Calculated properties

| Compound | Space group | System | Functional | Remark | net magnetic moment μ [Bohr magnetons per atom] | measured |
|---|---|---|---|---|---|---|
| Hf2CrRh | P4/mmm | (110) surface, 4.5 Å film | HSE06 | - | 0.85 | - |
| CaCrO3 | - | film, in (001) orientation,, roughly 8 Å in thickness, outermost O sites occupied by Se | PBEsol | - | 0.53 | - |
| HfTaMn2 | P4/mmm, no. 123 | - | PBEsol | - | 0.09 | - |
| MnIr3Al2 | P-3m1 | (10-10) surface, 14.7 Å film | SCAN+rVV10 | - | 0.69 | - |
| Pd2NiF8 (1 0 0) surface | C2/m, no. 12 | 4.5 Å thick film | WC | not the ground state; doubtful | 0.13 | - |
| SmCu2Sn2 | P4/nmm | - | PBEsol | - | 1.17 | - |
| PtNi2 | Cmcm | - | PBEsol | - | 0.57 | - |
| MnFeSn4 | I422 | (100) surface, 6.5 Å film | HSE06 | - | 0.87 | - |
| CaNi2O5 | Pmmn | (100) surface, 5.4 Å film | HSE06 | - | 0.25 | - |
| Fe2Al3 | I4/mmm | (001) surface, 7.1 Å film | PBEsol | - | 0.00 | - |
| MnRuIrGe | F-43m | (110) surface, 6.3 Å film | r2SCAN | - | 0.91 | - |
| ErV2Ga4 (1 0 1) surface | I4/mmm, no. 139 | 4.0 Å thick film | PBEsol | - | 0.37 | - |
| CoNi | P-6m2, no. 187 | - | BEEF-vdW | - | 1.21 | CoNi (Fm-3m): saturation moment per atom = 1.2 μB (extrapolated to 0 K and infinite field, magnetic induction) |
| Mn2CoZn (1 1 0) surface | P4mm, no. 99 | 6.0 Å thick film | r2SCAN | - | 2.05 | - |
| Fe8Ni (1 1 0) surface | I4/mmm, no. 139 | 11.9 Å thick film | r2SCAN | - | 2.56 | - |
| IrNi5 | Cm, no. 8 | - | vdW-DF | - | 0.57 | - |
| Co5WSi4 | P4/mmm, no. 123 | - | BEEF-vdW | - | 0.26 | - |
| NaRhF6 (0 0 1) surface | Fm-3m, no. 225 | 12.5 Å thick film | r²SCAN+rVV10 | - | 0.25 | - |
| FePtNi2 | I-4m2, no. 119 | - | PBEsol | - | 1.10 | - |
| CuB2C8N8 | C2/m | - | PBEsol+D3 | - | 0.05 | - |
| YMn2B2 (1 0 0) surface | I4/mmm, no. 139 | 3.4 Å thick film | LDA | - | 1.07 | - |
| lithium ytterbium oxide | - | film, in (001) orientation,, roughly 7 Å in thickness, outermost Yb sites occupied by Fe | PBEsol | doubtful | 0.74 | - |
| Ti2Cu3Al | Cmmm, no. 65 | - | r2SCAN | - | 0.28 | - |
| MoCo2 | - | film, in (001) orientation,, t_film ≈ 8 Å, surface ∥ parent {0001}_hex, Ni replacing the outermost Co | vdW-DF2 | - | 0.04 | - |